r2SCAN on HSE06 geometries run on monoclinic hafnia in P2_1/c, indium on the hafnium site adjacent to the oxygen vacancy (In_Hf–V_O), charge 0, spin 1/2, on the O site with 3 Hf at a mean 2.08 Å, about C1 symmetry, nucleus: O with 3 Hf at 2.10 to 2.21 Å and 1 In at 2.29 Å, 2.29 Å from the atom with the most spin (remark: this charge is never the stable one) finished: nuclear quadrupole coupling constant of ¹⁷O = -1.49 MHz, net spin within the atom's Voronoi cell = 0.028 electrons